Computed values

[PBEsol] TiSi2 (Cmcm), randomly placed Ti vacancies, 6.1 per 100 lattice sites, or 18% of the Ti sites: typical spacing from one titanium atom to the closest other titanium atom = 3.20 Å, typical interatomic distance from titanium to the closest silicon atom = 2.54 Å, typical spacing from one silicon atom to the closest other silicon atom = 2.42 Å
[PBEsol] TiAl3 (No. 139), disorder due to antisite defects, D0₂₂ structure, long-range order parameter S = 0.89, with 1 for perfect order and 0 for a random alloy: typical spacing from one titanium atom to the closest other titanium atom = 3.81 Å, typical interatomic distance from titanium to the closest aluminum atom = 2.70 Å, typical spacing from one aluminum atom to the closest other aluminum atom = 2.71 Å
[PBEsol] TiAl2 (No. 65), disorder due to antisite defects, S_LRO = 0.74, versus 1 for the ordered crystal and 0 for random site occupancy: typical spacing from one titanium atom to the closest other titanium atom = 2.83 Å, typical interatomic distance from titanium to the closest aluminum atom = 2.73 Å, typical spacing from one aluminum atom to the closest other aluminum atom = 2.76 Å
[PBEsol] AlTi (No. 123), randomly located titanium vacancy defects (V_Ti), Ti-site fraction 6%, overall site fraction 2.9/100: typical spacing from one titanium atom to the closest other titanium atom = 2.78 Å, typical interatomic distance from titanium to the closest aluminum atom = 2.79 Å, typical spacing from one aluminum atom to the closest other aluminum atom = 2.78 Å